Calculated properties

Calculations on Ba3Mg3Au6Zn2Cd (space group C2) with SG4 yield an average DOS within approximately ±0.4 eV of the Fermi level of 0.472 states/eV per atom.